Relaxed structures from a DFT study of a C vacancy near the interface of nitrided SiO2 on the polar faces of 4H-SiC

They can include metastable forms and reference structures, such as a clean host or a free molecule. Learned potentials proposed many of the starting structures, and made any amorphous part.

A periodic cell (C82H3N13O62Si122, charge -1, net moment 1 μB), relaxed in r2SCAN:
282
Lattice="11.0972 0 0 -0.4268 11.089 0 -0.4669 -0.38 26.8402" pbc="T T T"
C 7.989 0.698 0.541
C 2.029 2.055 0.712
C 3.289 7.285 0.694
C 0.21 7.944 0.687
C 10.131 2.936 0.796
C 6.342 6.513 0.756
N 5.009 1.374 0.918
C 1.218 5.054 0.859
N 8.378 8.78 0.883
N 5.409 9.561 0.861
N 2.452 10.245 0.935
N 10.546 10.966 0.893
N 7.098 3.605 0.966
N 4.197 4.28 0.966
N 9.251 5.819 1.001
Si 9.732 1.13 1.311
Si 5.03 7.849 1.284
Si 1.996 8.547 1.334
Si 10.048 9.284 1.3
Si 7.107 10.001 1.256
Si 1.579 0.319 1.363
Si 6.684 1.9 1.352
Si 3.762 2.585 1.363
Si 0.766 3.328 1.427
Si 8.778 4.132 1.434
Si 5.845 4.773 1.438
Si 2.948 5.51 1.425
Si 8.051 7.072 1.407
Si 4.142 10.754 1.362
Si -0.157 6.245 1.466
C 1.581 0.373 3.245
C 9.686 1.128 3.211
C 6.715 1.853 3.238
C 4.997 7.768 3.195
C 1.995 8.491 3.224
C 10.128 9.234 3.208
C 7.134 10.023 3.18
C 4.147 10.729 3.243
C 3.717 2.587 3.253
C 0.749 3.329 3.288
C 8.834 4.083 3.298
C 5.859 4.824 3.3
C 2.887 5.557 3.287
C -0.119 6.281 3.312
C 7.983 7.052 3.278
Si 6.283 0.136 3.876
Si 3.291 0.865 3.89
Si 0.303 1.599 3.888
Si 8.412 2.347 3.894
Si 5.43 3.084 3.902
Si 2.457 3.823 3.913
Si 10.55 4.555 3.925
Si 7.56 5.324 3.926
Si 4.586 6.058 3.907
Si 1.593 6.777 3.903
Si 9.694 7.534 3.91
Si 6.702 8.293 3.864
Si 3.713 9.001 3.863
Si 0.725 9.734 3.876
Si 8.84 10.482 3.851
C 6.286 0.135 5.765
C 3.296 0.87 5.775
C 0.305 1.6 5.772
C 8.42 2.343 5.785
C 5.438 3.089 5.787
C 2.452 3.826 5.792
C 10.552 4.561 5.798
C 7.561 5.32 5.804
C 4.582 6.058 5.791
C 1.588 6.776 5.781
C 9.692 7.532 5.793
C 6.697 8.278 5.769
C 3.714 8.998 5.761
C 0.73 9.73 5.766
C 8.839 10.474 5.756
Si 1.593 0.362 6.403
Si 9.701 1.101 6.405
Si 6.713 1.852 6.418
Si 3.731 2.593 6.413
Si 0.74 3.326 6.41
Si 8.838 4.077 6.412
Si 5.854 4.82 6.426
Si 2.876 5.556 6.415
Si -0.123 6.296 6.41
Si 7.982 7.048 6.423
Si 4.994 7.783 6.42
Si 2.01 8.501 6.411
Si 10.124 9.255 6.418
Si 7.128 9.996 6.413
Si 4.148 10.726 6.401
C 1.603 0.359 8.27
C 9.707 1.091 8.286
C 6.715 1.859 8.305
C 3.739 2.599 8.286
C 0.742 3.327 8.286
C 8.832 4.083 8.282
C 5.85 4.823 8.312
C 2.878 5.552 8.291
C -0.133 6.298 8.284
C 7.982 7.046 8.313
C 4.987 7.78 8.308
C 2.002 8.477 8.277
C 10.126 9.259 8.31
C 7.123 9.992 8.308
C 4.161 10.733 8.267
Si 7.997 0.625 8.941
Si 5 1.358 8.939
Si 2.045 2.064 8.899
Si 10.103 2.829 8.873
Si 7.133 3.59 8.939
Si 1.164 5.085 8.893
Si 9.267 5.802 8.935
Si 6.268 6.556 8.947
Si 3.277 7.275 8.949
Si 0.298 8.014 8.943
Si 8.413 8.779 8.947
Si -0.069 -0.113 8.956
Si 4.144 4.322 8.951
Si 5.395 9.51 8.957
Si 2.463 10.193 8.97
C 10.094 2.832 10.723
C 8.014 0.634 10.838
C 4.997 1.399 10.83
C 2.06 2.083 10.754
C 7.136 3.605 10.834
C 1.158 5.101 10.757
C 9.261 5.801 10.837
C 6.262 6.572 10.844
C 8.39 8.804 10.842
C 0.021 -0.114 10.865
C 4.146 4.35 10.862
C 3.259 7.274 10.857
C 0.25 8.001 10.852
C 5.287 9.539 10.858
Si 0.739 3.324 11.166
Si 9.771 1.129 11.448
Si 6.704 1.872 11.445
Si 8.863 4.062 11.44
Si 7.982 7.062 11.44
Si 3.71 2.62 11.469
Si 5.861 4.84 11.478
Si 2.832 5.552 11.492
Si -0.128 6.272 11.489
Si 4.95 7.786 11.49
Si 1.95 8.512 11.48
Si 10.129 9.293 11.483
Si 7.055 10.024 11.46
Si 3.871 10.846 11.496
Si 1.831 0.382 11.613
C 0.732 3.327 12.894
C 9.729 1.174 13.344
C 6.681 1.888 13.319
C 7.991 7.066 13.309
C 7.096 10.018 13.349
C 3.685 2.618 13.395
C 8.896 4.056 13.363
C 5.898 4.843 13.397
C 2.818 5.513 13.433
C -0.138 6.257 13.447
C 4.953 7.735 13.418
C 1.952 8.488 13.398
C 10.11 9.317 13.401
C 4.117 10.725 13.41
C 1.578 0.44 13.612
Si 0.355 1.846 13.938
Si 8.406 2.36 13.924
Si 2.208 3.747 13.904
Si -0.378 4.391 13.908
Si 7.655 5.337 13.926
Si 3.67 8.996 13.946
Si 8.799 10.557 13.945
Si 6.239 0.163 13.955
Si 5.421 3.137 13.994
Si 9.671 7.589 13.963
Si 6.684 8.272 13.971
Si 3.327 0.899 14.073
Si 4.544 5.977 14.053
Si 1.556 6.735 14.089
Si 0.712 9.757 14.104
C 0.723 3.337 15.215
O 7.936 5.456 15.549
H 6.701 8.261 15.454
O 8.402 2.196 15.57
O 3.483 8.919 15.577
O 8.556 10.736 15.588
N 6.311 0.424 15.71
O 3.649 1.01 15.7
O 4.549 5.696 15.703
N 9.504 7.771 15.683
N 5.398 3.123 15.764
N 1.617 6.774 15.883
N 0.734 9.413 15.856
Si 7.935 0.76 16.195
Si 5.085 1.489 16.317
H 0.706 3.326 16.305
Si 2.128 8.414 16.306
Si 8.975 6.319 16.439
Si 5.01 4.51 16.731
O 10.335 5.436 16.735
Si -0.626 8.764 16.719
Si 0.596 6.244 17.192
O 6.112 5.18 17.731
O 7.942 0.874 17.78
O 3.91 3.942 17.833
O 8.217 6.778 17.765
O 0.015 7.671 17.755
O 2.592 8.389 17.839
O 9.747 9.68 17.848
O 4.956 1.55 17.943
Si 6.868 6.356 18.53
O 1.151 5.645 18.624
O 5.951 7.684 18.697
O 0.284 0.65 18.826
Si 4.007 2.605 18.756
O 2.532 1.979 18.962
Si 10.007 10.474 19.223
Si 7.627 0.395 19.277
O 6.035 10.347 19.332
Si 2.468 8.844 19.364
O 2.071 10.411 19.369
Si 1.73 0.735 19.56
Si 5.535 8.845 19.745
O 9.008 -0.222 19.81
O 7.426 5.82 19.945
Si 0.677 6.375 20.03
O 3.947 8.786 20.009
O 7.401 1.742 20.141
O 10.134 6.224 20.129
O 1.435 7.832 20.114
O 4.612 2.837 20.232
O -0.379 9.81 20.563
Si 8.797 5.526 20.754
O 8.921 3.897 20.866
O 6.231 8.449 21.145
O 1.425 0.864 21.164
Si 7.913 2.712 21.343
O 1.183 5.643 21.394
Si 5.123 2.625 21.744
Si 0.212 10.677 21.824
O 6.546 3.388 21.914
O 5.431 1.077 22.148
O 8.566 6.137 22.224
O 7.6 10.421 22.165
O 8.648 1.836 22.496
Si 6.605 9.205 22.506
O 10.53 0.054 22.77
O 3.984 3.121 22.763
O 1.263 9.908 22.791
Si 8.973 0.33 23.002
Si 1.286 5.779 22.996
O 5.306 9.812 23.245
O 2.339 6.921 23.44
Si 5.279 0.242 23.527
Si 7.723 6.607 23.497
O 7.328 8.16 23.46
O 1.826 4.372 23.553
O 6.39 5.701 23.664
O -0.106 6.125 23.73
O 3.718 0.229 23.865
Si 3.18 3.663 24.044
Si 2.036 10.36 24.151
O 8.626 0.01 24.568
O 4.586 7.318 24.68
O 6.144 0.869 24.767
O 4.193 4.683 24.784
Si 5.292 5.863 24.83
O 8.63 6.529 24.812
Si 2.989 7.523 24.785
O 2.574 9.06 24.92
O 1.503 0.131 25.116
O 2.646 2.531 25.068
Si 10.122 6.047 25.096
O -0.054 2.156 25.204
O 8.27 2.365 25.343
Si 7.602 0.862 25.514
O 9.981 4.463 25.453
Si 1.421 1.649 25.683
Si 9.734 2.906 25.822
O 2.528 6.703 26.113
O -0.289 7.143 26.113
O 6.13 5.869 26.203
H 0.794 4.68 26.609

A periodic cell (C82H3N13O62Si122, charge -1, net moment 1 μB), relaxed in r2SCAN:
282
Lattice="11.0972 0 0 -0.4268 11.089 0 -0.4669 -0.38 26.8402" pbc="T T T"
C 7.985 0.702 0.542
C 2.026 2.059 0.712
C 3.286 7.289 0.694
C 0.207 7.949 0.686
C 10.128 2.94 0.796
C 6.339 6.517 0.757
N 5.005 1.377 0.918
C 1.214 5.058 0.859
N 8.374 8.785 0.883
N 5.405 9.565 0.862
N 2.449 10.249 0.935
N 10.542 10.97 0.893
N 7.094 3.609 0.966
N 4.194 4.284 0.966
N 9.247 5.824 1.001
Si 9.728 1.134 1.311
Si 5.026 7.853 1.285
Si 1.993 8.551 1.333
Si 10.044 9.288 1.299
Si 7.103 10.005 1.257
Si 1.576 0.323 1.362
Si 6.68 1.903 1.353
Si 3.759 2.589 1.363
Si 0.763 3.333 1.426
Si 8.774 4.136 1.434
Si 5.841 4.777 1.438
Si 2.944 5.514 1.425
Si 8.047 7.076 1.408
Si 4.139 10.758 1.362
Si -0.161 6.249 1.466
C 1.577 0.378 3.245
C 9.682 1.132 3.21
C 6.711 1.857 3.239
C 4.993 7.772 3.196
C 1.991 8.495 3.224
C 10.124 9.238 3.208
C 7.129 10.028 3.181
C 4.142 10.733 3.244
C 3.714 2.591 3.254
C 0.746 3.333 3.288
C 8.83 4.087 3.297
C 5.856 4.828 3.3
C 2.884 5.561 3.287
C -0.123 6.285 3.311
C 7.979 7.056 3.279
Si 6.278 0.14 3.878
Si 3.287 0.869 3.891
Si 0.299 1.604 3.886
Si 8.408 2.351 3.894
Si 5.427 3.089 3.902
Si 2.454 3.827 3.913
Si 10.547 4.559 3.924
Si 7.556 5.328 3.927
Si 4.582 6.062 3.908
Si 1.589 6.78 3.902
Si 9.689 7.538 3.909
Si 6.698 8.298 3.865
Si 3.709 9.006 3.864
Si 0.72 9.738 3.874
Si 8.836 10.486 3.851
C 6.279 0.139 5.77
C 3.292 0.874 5.776
C 0.3 1.604 5.77
C 8.415 2.347 5.785
C 5.434 3.093 5.787
C 2.449 3.83 5.792
C 10.548 4.564 5.798
C 7.558 5.324 5.804
C 4.579 6.063 5.792
C 1.584 6.779 5.779
C 9.688 7.536 5.791
C 6.693 8.283 5.77
C 3.709 9.003 5.763
C 0.725 9.734 5.764
C 8.834 10.478 5.756
Si 1.587 0.366 6.4
Si 9.696 1.105 6.404
Si 6.709 1.857 6.42
Si 3.728 2.597 6.414
Si 0.737 3.329 6.41
Si 8.835 4.08 6.411
Si 5.851 4.825 6.427
Si 2.872 5.56 6.414
Si -0.128 6.299 6.409
Si 7.978 7.052 6.423
Si 4.989 7.788 6.421
Si 2.003 8.504 6.408
Si 10.118 9.259 6.416
Si 7.123 10.001 6.414
Si 4.14 10.73 6.409
C 1.593 0.364 8.263
C 9.703 1.096 8.284
C 6.711 1.864 8.307
C 3.738 2.604 8.287
C 0.741 3.33 8.285
C 8.83 4.086 8.282
C 5.848 4.828 8.313
C 2.875 5.557 8.291
C -0.138 6.299 8.281
C 7.978 7.05 8.313
C 4.983 7.787 8.31
C 1.993 8.478 8.272
C 10.12 9.261 8.307
C 7.117 9.998 8.311
C 4.147 10.737 8.281
Si 7.995 0.63 8.942
Si 4.998 1.365 8.944
Si 2.044 2.065 8.896
Si 10.102 2.833 8.872
Si 7.132 3.595 8.94
Si 1.161 5.088 8.892
Si 9.264 5.805 8.934
Si 6.264 6.561 8.948
Si 3.272 7.282 8.948
Si 0.29 8.014 8.941
Si 8.408 8.783 8.947
Si -0.077 -0.11 8.954
Si 4.142 4.328 8.951
Si 5.388 9.517 8.961
Si 2.436 10.191 8.97
C 10.098 2.835 10.722
C 8.018 0.641 10.84
C 5.014 1.419 10.835
C 2.07 2.07 10.752
C 7.142 3.615 10.835
C 1.159 5.101 10.755
C 9.26 5.805 10.836
C 6.259 6.581 10.844
C 0.239 7.997 10.848
C 8.386 8.808 10.842
C 0.019 -0.114 10.859
C 4.145 4.359 10.862
C 3.252 7.294 10.855
C 5.288 9.551 10.864
Si 0.747 3.318 11.162
Si 9.778 1.131 11.447
Si 6.717 1.885 11.449
Si 8.869 4.067 11.44
Si 7.981 7.067 11.44
Si 3.713 2.627 11.47
Si 5.863 4.847 11.479
Si 2.831 5.564 11.491
Si -0.129 6.272 11.488
Si 4.946 7.795 11.492
Si 1.929 8.537 11.467
Si 10.126 9.296 11.48
Si 7.06 10.031 11.464
Si 3.921 10.876 11.526
Si 1.86 0.344 11.589
C 0.741 3.329 12.889
C 9.739 1.177 13.343
C 6.692 1.896 13.324
C 7.995 7.071 13.308
C 3.693 2.624 13.396
C 8.904 4.061 13.363
C 5.903 4.849 13.397
C 2.822 5.519 13.431
C -0.133 6.26 13.446
C 4.957 7.742 13.419
C 1.958 8.496 13.39
C 10.115 9.321 13.399
C 7.104 10.024 13.353
C 4.137 10.735 13.427
C 1.595 0.436 13.601
Si 0.369 1.844 13.928
Si 8.418 2.366 13.927
Si 2.216 3.751 13.902
Si -0.369 4.392 13.905
Si 7.661 5.342 13.926
Si 3.675 9.002 13.946
Si 8.808 10.562 13.947
Si 6.255 0.171 13.967
Si 5.429 3.143 13.996
Si 9.676 7.593 13.961
Si 6.689 8.277 13.972
Si 3.336 0.905 14.077
Si 4.548 5.983 14.053
Si 1.562 6.743 14.085
Si 0.719 9.761 14.1
C 0.733 3.336 15.211
O 7.941 5.46 15.548
H 6.704 8.264 15.455
O 8.417 2.205 15.573
O 3.485 8.926 15.576
O 8.567 10.743 15.591
N 6.325 0.434 15.72
O 3.657 1.018 15.704
O 4.551 5.701 15.702
N 9.507 7.775 15.682
N 5.405 3.131 15.766
N 1.621 6.781 15.88
N 0.736 9.419 15.854
Si 7.949 0.77 16.201
Si 5.094 1.497 16.322
H 0.715 3.323 16.3
Si 2.13 8.42 16.305
Si 8.98 6.323 16.438
Si 5.013 4.516 16.732
O 10.34 5.44 16.732
Si -0.622 8.769 16.717
Si 0.601 6.249 17.19
O 6.115 5.187 17.732
O 7.958 0.885 17.786
O 3.913 3.949 17.834
O 8.222 6.782 17.764
O 0.019 7.676 17.753
O 2.595 8.394 17.838
O 9.752 9.685 17.848
O 4.962 1.558 17.947
Si 6.872 6.364 18.529
O 1.154 5.65 18.622
O 5.955 7.692 18.694
O 0.286 0.655 18.83
Si 4.01 2.612 18.758
O 2.535 1.984 18.964
Si 10.011 10.477 19.224
Si 7.633 0.4 19.279
O 6.037 10.356 19.328
Si 2.472 8.849 19.363
O 2.073 10.417 19.369
Si 1.732 0.741 19.562
Si 5.539 8.854 19.743
O 9.01 -0.225 19.813
O 7.428 5.828 19.946
Si 0.68 6.381 20.029
O 3.951 8.793 20.007
O 7.407 1.745 20.146
O 10.137 6.231 20.129
O 1.439 7.837 20.113
O 4.615 2.845 20.233
O -0.375 9.812 20.564
Si 8.799 5.533 20.754
O 8.923 3.904 20.867
O 6.235 8.458 21.142
O 1.428 0.867 21.166
Si 7.917 2.719 21.346
O 1.184 5.649 21.393
Si 5.125 2.631 21.746
Si 0.214 10.681 21.825
O 6.548 3.393 21.917
O 5.431 1.083 22.148
O 8.568 6.143 22.225
O 7.597 10.433 22.168
O 8.654 1.845 22.5
Si 6.605 9.213 22.505
O 10.53 0.057 22.77
O 3.985 3.127 22.763
O 1.264 9.911 22.793
Si 8.974 0.337 23.004
Si 1.286 5.785 22.995
O 5.304 9.816 23.243
O 2.338 6.928 23.439
Si 5.278 0.246 23.527
Si 7.723 6.614 23.496
O 7.33 8.168 23.457
O 1.827 4.379 23.552
O 6.39 5.709 23.664
O -0.107 6.13 23.729
O 3.718 0.234 23.865
Si 3.179 3.668 24.044
Si 2.035 10.365 24.152
O 8.627 0.017 24.57
O 4.585 7.324 24.679
O 6.144 0.872 24.767
O 4.193 4.689 24.784
Si 5.292 5.869 24.829
O 8.63 6.537 24.811
Si 2.988 7.529 24.785
O 2.573 9.065 24.922
O 1.501 0.136 25.115
O 2.644 2.536 25.067
Si 10.121 6.052 25.095
O -0.057 2.161 25.203
O 8.267 2.37 25.343
Si 7.601 0.867 25.514
O 9.977 4.468 25.451
Si 1.419 1.655 25.682
Si 9.731 2.912 25.821
O 2.527 6.707 26.113
O -0.29 7.147 26.113
O 6.128 5.875 26.203
H 0.792 4.684 26.609

A periodic cell (C82H3N13O62Si122, charge -1, net moment 1 μB), relaxed in r2SCAN:
282
Lattice="11.0972 0 0 -0.4268 11.089 0 -0.4669 -0.38 26.8402" pbc="T T T"
C 7.97 0.721 0.534
C 2.011 2.081 0.707
C 3.273 7.31 0.693
C 0.195 7.971 0.683
C 10.114 2.961 0.788
C 6.326 6.539 0.757
N 4.99 1.399 0.913
C 1.202 5.084 0.853
N 8.358 8.806 0.88
N 5.39 9.585 0.859
N 2.435 10.271 0.931
N 10.527 10.991 0.885
N 7.079 3.63 0.963
N 4.179 4.309 0.965
N 9.236 5.847 1
Si 9.711 1.154 1.3
Si 6.665 1.924 1.345
Si 5.012 7.875 1.286
Si 1.981 8.572 1.329
Si 10.029 9.31 1.291
Si 7.087 10.026 1.253
Si 1.561 0.345 1.354
Si 3.744 2.612 1.357
Si 0.75 3.358 1.415
Si 8.761 4.158 1.427
Si 5.827 4.799 1.435
Si 2.93 5.538 1.426
Si 8.034 7.098 1.406
Si 4.124 10.778 1.357
Si -0.172 6.273 1.464
C 1.56 0.402 3.235
C 9.661 1.154 3.195
C 6.694 1.877 3.232
C 3.699 2.616 3.247
C 4.978 7.796 3.199
C 1.978 8.518 3.221
C 10.107 9.259 3.199
C 7.111 10.049 3.18
C 4.127 10.754 3.239
C 0.732 3.363 3.274
C 8.816 4.11 3.291
C 5.841 4.852 3.298
C 2.868 5.588 3.29
C -0.134 6.311 3.31
C 7.964 7.078 3.277
Si 8.82 10.507 3.842
Si 6.26 0.162 3.877
Si 3.274 0.894 3.878
Si 0.275 1.635 3.859
Si 8.389 2.374 3.884
Si 5.413 3.112 3.895
Si 2.439 3.853 3.908
Si 10.532 4.585 3.918
Si 7.542 5.349 3.923
Si 4.568 6.085 3.91
Si 1.576 6.809 3.909
Si 9.674 7.558 3.904
Si 6.683 8.319 3.865
Si 3.693 9.03 3.866
Si 0.704 9.758 3.861
C 0.266 1.645 5.728
C 0.705 9.758 5.747
C 8.816 10.498 5.746
C 6.257 0.159 5.776
C 3.275 0.902 5.76
C 8.393 2.372 5.773
C 5.423 3.116 5.779
C 2.435 3.86 5.788
C 10.533 4.593 5.792
C 7.544 5.344 5.801
C 4.566 6.087 5.796
C 1.572 6.815 5.794
C 9.672 7.553 5.785
C 6.678 8.302 5.772
C 3.692 9.029 5.772
Si 1.547 0.412 6.332
Si 9.673 1.131 6.38
Si 6.692 1.879 6.418
Si 3.719 2.623 6.401
Si 0.72 3.357 6.394
Si 8.821 4.101 6.407
Si 5.839 4.844 6.426
Si 2.86 5.589 6.423
Si -0.141 6.325 6.414
Si 7.964 7.069 6.423
Si 4.975 7.81 6.428
Si 1.986 8.544 6.423
Si 10.101 9.274 6.402
Si 7.108 10.019 6.412
Si 4.116 10.758 6.415
C 1.519 0.438 8.154
C 9.673 1.119 8.256
C 6.698 1.878 8.308
C 3.735 2.63 8.27
C 0.727 3.361 8.269
C 8.823 4.1 8.278
C 5.84 4.842 8.314
C 2.865 5.595 8.302
C -0.143 6.324 8.289
C 7.967 7.06 8.314
C 4.97 7.807 8.321
C 1.977 8.55 8.316
C 10.102 9.268 8.288
C 7.1 10.012 8.309
C 4.107 10.764 8.307
Si 2.033 2.099 8.846
Si -0.123 -0.095 8.899
Si 7.983 0.643 8.939
Si 10.096 2.844 8.863
Si 7.127 3.606 8.941
Si 1.153 5.105 8.896
Si 9.26 5.816 8.937
Si 8.396 8.79 8.946
Si 2.326 10.341 8.914
Si 4.988 1.386 8.951
Si 4.133 4.348 8.954
Si 6.255 6.571 8.953
Si 3.256 7.329 8.971
Si 0.28 8.038 8.96
Si 5.375 9.533 8.964
C 2.112 1.981 10.696
C 10.116 2.816 10.711
C 8.036 0.63 10.836
C 7.153 3.605 10.834
C 1.172 5.065 10.757
C 9.269 5.792 10.836
C 6.261 6.564 10.849
C 8.4 8.784 10.842
C -0.434 10.934 10.79
C 5.035 1.396 10.851
C 4.144 4.343 10.865
C 3.245 7.332 10.884
C 0.258 7.983 10.871
C 5.349 9.525 10.873
Si 1.995 0.004 11.131
Si 0.783 3.245 11.151
Si 9.81 1.107 11.436
Si 8.889 4.048 11.437
Si 7.989 7.048 11.446
Si 6.743 1.875 11.457
Si 3.709 2.588 11.476
Si 5.867 4.827 11.482
Si 2.833 5.556 11.502
Si -0.117 6.241 11.498
Si 4.964 7.779 11.513
Si 10.134 9.278 11.482
Si 7.107 10.016 11.472
Si 1.91 8.518 11.607
Si 4.102 10.807 11.584
C 0.778 3.277 12.876
C 9.771 1.147 13.331
C 6.719 1.874 13.33
C 8.012 7.046 13.313
C 3.71 2.588 13.401
C 8.927 4.034 13.353
C 5.918 4.824 13.395
C 2.837 5.493 13.438
C 4.976 7.722 13.435
C 10.139 9.295 13.407
C 7.131 10.004 13.362
C -0.115 6.225 13.451
C 1.966 8.453 13.473
C 4.166 10.711 13.464
C 1.625 0.384 13.738
Si 0.426 1.78 13.916
Si 8.456 2.338 13.922
Si 2.236 3.715 13.901
Si -0.341 4.345 13.893
Si 7.68 5.311 13.924
Si 6.291 0.155 13.993
Si 5.446 3.117 13.998
Si 9.697 7.565 13.968
Si 6.714 8.256 13.982
Si 3.692 8.972 13.989
Si 8.843 10.54 13.952
Si 3.332 0.874 14.112
Si 4.565 5.957 14.056
Si 1.572 6.696 14.123
Si 0.736 9.755 14.156
C 0.75 3.31 15.196
O 7.951 5.42 15.547
H 6.728 8.247 15.465
O 8.464 2.187 15.569
O 3.502 8.891 15.618
O 8.609 10.725 15.597
N 6.376 0.421 15.738
O 3.718 1 15.728
O 4.569 5.683 15.703
N 9.522 7.731 15.691
N 5.442 3.118 15.768
N 1.632 6.726 15.91
N 0.741 9.359 15.904
Si 8.001 0.758 16.209
Si 5.145 1.487 16.338
H 0.73 3.31 16.286
Si 2.138 8.372 16.334
Si 8.993 6.277 16.44
Si 5.027 4.497 16.732
O 10.347 5.388 16.744
Si -0.619 8.715 16.749
Si 0.605 6.196 17.213
O 6.114 5.171 17.746
O 8.005 0.882 17.794
O 3.914 3.924 17.818
O 8.234 6.741 17.765
O 0.012 7.615 17.784
O 2.606 8.328 17.865
O 9.736 9.625 17.875
O 5.016 1.561 17.964
Si 6.879 6.349 18.532
O 1.158 5.605 18.649
O 5.976 7.689 18.685
O 0.303 0.607 18.809
Si 4.023 2.596 18.752
O 2.559 1.94 18.943
Si 10.016 10.446 19.23
Si 7.653 0.398 19.283
O 6.059 10.35 19.321
Si 2.489 8.813 19.38
O 2.088 10.379 19.372
Si 1.747 0.704 19.545
Si 5.56 8.847 19.736
O 9.028 -0.222 19.831
O 7.426 5.827 19.957
Si 0.682 6.359 20.042
O 3.973 8.777 20.015
O 7.412 1.742 20.148
O 10.138 6.225 20.144
O 1.455 7.808 20.137
O 4.602 2.858 20.234
O -0.37 9.787 20.572
Si 8.797 5.535 20.765
O 8.919 3.906 20.88
O 1.433 0.849 21.148
O 6.261 8.455 21.135
Si 7.913 2.719 21.35
O 1.178 5.625 21.409
Si 5.114 2.639 21.744
Si 0.215 10.674 21.821
O 6.542 3.391 21.917
O 5.412 1.088 22.138
O 8.563 6.153 22.233
O 7.59 10.441 22.176
O 8.65 1.85 22.507
Si 6.602 9.217 22.5
O 10.53 0.062 22.762
O 3.978 3.141 22.765
O 1.261 9.911 22.8
Si 8.976 0.342 23.005
Si 1.278 5.788 23.006
O 5.287 9.817 23.219
O 2.328 6.937 23.44
Si 5.269 0.247 23.514
Si 7.715 6.625 23.5
O 7.317 8.178 23.467
O 1.819 4.389 23.582
O 6.385 5.715 23.667
O -0.115 6.142 23.733
O 3.712 0.239 23.87
Si 3.178 3.676 24.052
Si 2.028 10.372 24.157
O 8.635 0.027 24.575
O 6.143 0.869 24.749
O 4.576 7.333 24.674
O 4.194 4.694 24.792
Si 5.285 5.88 24.829
O 8.62 6.554 24.817
Si 2.979 7.538 24.784
O 2.565 9.074 24.931
O 1.491 0.147 25.116
O 2.645 2.539 25.07
Si 10.111 6.068 25.096
O -0.065 2.178 25.198
O 8.255 2.382 25.336
Si 7.595 0.876 25.505
O 9.964 4.484 25.451
Si 1.41 1.668 25.677
Si 9.719 2.926 25.813
O 2.522 6.715 26.113
O -0.297 7.165 26.111
O 6.119 5.898 26.204
H 0.785 4.717 26.603
